DFT results

1. Al2 C1 S1 [C222, #21]: HSE06 hybrid DFT calculated Eg (direct) 2.35 eV
2. KVF6 (potassium hexafluorovanadate(V)) [Ia-3, #206]: HSE06 hybrid DFT calculated Eg (direct) 5.20 eV
3. Cs2 O19 S6 [C2/c, #15], no spin: r2SCAN+rVV10 calculated Eg (direct) 5.47 eV
4. SrBeI4 [I41/amd]: HSE06 hybrid DFT calculated Eg (direct) 4.70 eV, calculated electronic band gap Eg with SOC included 4.42 eV
5. Ga2Te3 (gallium sesquitelluride) [Cc, #9]: HSE06 hybrid DFT calculated Eg (direct) 1.59 eV, calculated electronic band gap Eg with SOC included 1.16 eV, mass density 5.39 g/cm^3, decomposition energy ΔEd (compound minus competing phases) -2 meV/atom; vs measured: Ga2Te3 (cubic, F-43m): density 5.57 g/cm³ (298 K); Ga2Te3 (defect zincblende, F-43m): band gap 1.35 eV
6. Ti12O23(O2) [C2/m]: HSE06 hybrid DFT calculated Eg (direct) 3.89 eV
7. Ba3 Ge3 O12 Y2 [Ia-3d, #230]: HSE06 hybrid DFT calculated Eg (direct) 4.52 eV
8. Mn1 O10 Ti4 [I41/a, #88]: r2SCAN+U calculated Eg (direct) 2.30 eV
9. Se4 Sn1 Sr2 [Ama2, #40]: HSE06 hybrid DFT calculated Eg (direct) 2.89 eV, calculated electronic band gap Eg with SOC included 2.77 eV
10. In1 Mg1 S4 Sc1 [P4122, #91]: HSE06 hybrid DFT calculated Eg (direct) 3.13 eV, calculated electronic band gap Eg with SOC included 3.13 eV
11. Ag1 B1 Hg2 Se4 [I-4, #82]: HSE06 hybrid DFT calculated Eg (direct) 0.67 eV
12. Ge1 Hg1 In2 N4 [I-42m, #121]: HSE06 hybrid DFT calculated Eg (direct) 0.68 eV, calculated electronic band gap Eg with SOC included 0.64 eV
13. Cl4 Lu2 S1 [P-1, #2]: HSE06 hybrid DFT calculated Eg (direct) 4.74 eV
14. MgAs2 [I4122]: HSE06 hybrid DFT calculated Eg (direct) 1.49 eV
15. ordered Ga0.25Al0.75Sb [P-43m, #215]: r2SCAN+rVV10 calculated Eg (direct) 0.98 eV
16. RbMg6(BF4)F12 [P-1]: HSE06 hybrid DFT calculated Eg (direct) 8.74 eV
17. ordered GaSb0.75As0.25 [I-42m, #121]: HSE06 hybrid DFT calculated Eg (direct) 0.88 eV, calculated electronic band gap Eg with SOC included 0.66 eV; vs measured: GaSb0.75As0.25 (alloy, F-43m): band gap 0.68 eV (polycrystal, 300 K, optical)
18. F5 P1 W1 [P-1, #2]: r2SCAN meta-GGA calculated Eg (direct) 0.68 eV
19. CdBe2Se3 [Fdd2]: HSE06 hybrid DFT calculated Eg (direct) 3.38 eV
20. Co1 Cr1 Nb1 Ni1 O6 [Pna21, #33]: HSE06 hybrid DFT calculated Eg (direct) 3.25 eV, calculated electronic band gap Eg with SOC included 3.22 eV
21. CuIn3P2S2 [P-4m2]: HSE06 hybrid DFT calculated Eg (direct) 1.02 eV
22. Ge1 Mg2 S4 [Fd-3m, #227]: r2SCAN meta-GGA calculated Eg (direct) 0.68 eV
23. double perovskite Ca2FeTaO6: r2SCAN+U calculated Eg (direct) 2.74 eV, calculated electronic band gap Eg with SOC included 2.69 eV
24. As4 Be1 Ga2 Ge1 [I-42m, #121]: HSE06 hybrid DFT calculated Eg (direct) 1.67 eV, calculated electronic band gap Eg with SOC included 1.23 eV